DFT results

Q: What does r2SCAN+rVV10 give for CuGeS3 in No. 11 (at 600 K) (remark: metallic, and in good metals electrons carry most of the heat; the lattice part leaves out scattering by electrons, so may be too high)?
A: The phononic part of the thermal conductivity is 2.8 W/mK, the phonon thermal conductivity of the isotopically pure crystal is 2.9 W/mK, the polycrystalline lattice thermal conductivity (100 nm grain size) is 2.3 W/mK, the lattice contribution to the thermal diffusivity is 1.4 mm²/s, the volumetric heat capacity at constant volume is 1.96 MJ/(m³ K) and the heat-capacity-weighted mean anharmonic linewidth relative to frequency (%) is 4.0.